Simulation summary

| Crystal | System | Functional | Remark | C_Q(¹⁷O) [MHz] | Asymmetry parameter η of the electric field gradient tensor |
|---|---|---|---|---|---|
| amorphous form of InGaZnO$_{4}$ | O atom (bonded to 1 In and 2 Ga; 2.89 Å from the defect) at an O vacancy (charge +2; the missing O was bonded to 3 In and 1 Ga; nearest metals In at 2.2 Å, Ga at 2.2 Å, In at 2.4 Å, In at 2.9 Å and Zn at 3.5 Å) | r2SCAN meta-GGA | such values missed their lab check; a learned potential made the glass | 6.57 | 0.35 |